CF3COOH over Mo(110) half covered by a (2×1) O adlayer in threefold hollows, coverage 0.89 per nm², reacted: split into C2O2F3 (on Mo) and H (on Mo), 1 O-H bond opened | r2SCAN+rVV10 (remark: not checked against measurements; other products may be lower) | energy change on reactive adsorption of the gas-phase molecule (negative if exothermic) -1.67 eV
gaseous PtBr3, name: platinum tribromide | binary-encounter-Bethe (BEB) theory on Hartree-Fock orbitals with an ωB97M-V threshold (remark: not checked against measurements; Hartree-Fock's electronic state may differ from DFT's) | peak electron-impact total ionization cross section (TICS) 16.1 Å² | peak position of the electron-impact ionization cross section 67 eV
gaseous TiOBr, name: bromooxotitanium | CCSD(T)//ωB97X-D3(BJ) (remark: not checked against measurements) | vertical ionization potential 8.29 eV | AIE 7.80 eV | vertical first electron affinity 1.44 eV | EA (adiabatic) 1.59 eV | VDE (anion) 1.62 eV
the gas-phase reaction SiH4 + H2S → SiH3(SH) + H2 | ωB97M-V//PBE0-D3(BJ) (remark: not checked against measurements; the barrier from the reactants' complex may be much higher) | one-step enthalpic barrier at 298 K, measured from the isolated reactants 205.2 kJ mol⁻¹ | GTS − ΣG(separated reactants) at 298 K and 1 bar, one step 241 kJ mol⁻¹ | GTS − ΣG(separated reactants) at 500 K and 1 bar, one step 265 kJ mol⁻¹ | GTS − ΣG(separated reactants) at 700 K and 1 bar, one step 289 kJ mol⁻¹
amorphous Si3N4 with 4.3 NH2 and 4.3 NH per 100 Å² of surface, HfCl4 adsorbed on a full inhibitor layer of acetic acid (bound by AcOH + NH2* → C2H3O2* + NH3; 4.3 per nm²), less one molecule per cell,, 1.16 nm² cell, gas at 10 Pa | transition-state theory on ωB97M-V//r2SCAN+rVV10 (remark: not checked against measurements; one patch of a glass that a learned potential made; the slab has a lower form; with estimated vibrations) | log10 of the equilibrium fractional coverage by the intact molecule at 250 °C, ignoring reactions 0.0
the gas-phase dissociative ionization e⁻ + n-C5H12 → CH3CH2CHCH2CH3 + H⁺ + 2 e⁻, parent molecule: pentane | CCSD(T)//ωB97X-D3(BJ) | thermodynamic threshold energy at 0 K 17.79 eV
amorphous Ga2O3, Ga atom (bonded to 5 O; 3.93 Å from the defect) at an O vacancy holding one H (charge -1; as H on metal; the missing O was bonded to 4 Ga; nearest metals Ga at 1.9 Å, Ga at 2.1 Å, Ga at 2.2 Å, Ga at 2.3 Å and Ga at 3.2 Å) | LAK on r2SCAN geometries (remark: such values missed their lab check; a learned potential made the glass; metals trap two of the electrons, and in HSE06 such forms are almost never as stable as charge +1) | nuclear quadrupole coupling constant C_Q of ⁷¹Ga 17.4 MHz
atomic F adsorbed on Ge(111), with one H on each top Ge atom, coverage 0.80 per nm² | r2SCAN+rVV10 (remark: a self-trapped state could be lower; the gap nearly closes, so it's sensitive to the cell and method; at best metastable, as a reacted form is lower in r2SCAN+rVV10) | minimum F-Ge distance between adsorbate F and surface Ge 1.85 Å